Q: What does BEEF-vdW give for a thin film exposing the (110) face of Al$_{5}$CuRu$_{4}$ (about 9 Å thick ({310} on the underlying cubic axes), with Pt for the outermost Ru)?
A: The average DOS within approximately ±0.2 eV of the Fermi level is 0.442 states/eV per atom.

Q: What does r2SCAN+rVV10 give for a neutral nitrogen vacancy defect (4-fold site) in triclinic CoLaN$_{3}$ [P$\bar{1}$, #2] (30-atom cell)?
A: The M$_{tot}$ per cell is 3 μ_B and the maximum spin magnetic moment on a single atom is 1.809 μ_B.